Simulation summary

| Formula | Symmetry | Case | Theory | Surface energy [J/m2] |
|---|---|---|---|---|
| Si2ON2 | Cmc21 | (100) surface | GGA-PBEsol | 2.55 |